DFT results

crystal  symmetry  method  other spins edge below the valence band top [eV]  other spins edge above the conduction band bottom [eV]
C12H8Eu2N4O14  #15  r2SCAN+rVV10  0.03  3.10
Br9Cr2K3Na  #164  r2SCAN+U+rVV10  1.21  2.34
HMnO9Sr2V2  #4  r2SCAN+U  1.21  1.40
Rb2KUF6  P21/c  r2SCAN+U  5.93  0.11
Cs2(PF6)F2  C2/m  r²SCAN  0.39  4.50
LaNiO6Te  #5  r2SCAN+U  0.66  1.62
B4Fe3O12Pa  #1  r2SCAN+U  0.79  0.04
Br5CuPu  #15  r2SCAN+U+rVV10  0.22  1.55
CuS4V2  #216  r²SCAN  0.09  0.11
CuSiF6·4H2O  P21/c  r2SCAN+U+rVV10  0.17  2.87
Pb8MnFe2F24  P21/c  r2SCAN+U  1.65  1.83
Br5ClCs2U  #107  r2SCAN+U  0.91  0.98
Cl3Np  #176  r2SCAN+U  1.63  0.74
Br13Cs4La6Os  #2  r2SCAN+rVV10  0.16  0.36
Ag2Br8NpPb  #2  r2SCAN+U  0.07  0.86
Cl8Na2SnU  #10  r2SCAN+U  0.04  1.05
Ca9Ga10Nb2O42Si6  #1  r²SCAN  0.01  3.34
C7H10CoN2O11  #2  r2SCAN+U+rVV10  0.11  0.01
Br6MgRbTi  #15  r2SCAN+U+rVV10  1.14  0.67
AtBi6O12  #148  r2SCAN+rVV10  0.30  2.51
F6LiMn2  #5  r2SCAN+U  2.80  2.19
C26H36NiO4P2  P-1  r2SCAN+rVV10  0.89  0.01
Ce3N8PuSr4  #166  r²SCAN  0.64  0.13
Rb3UNp2S6  C2/m  r2SCAN+rVV10  2.68  0.48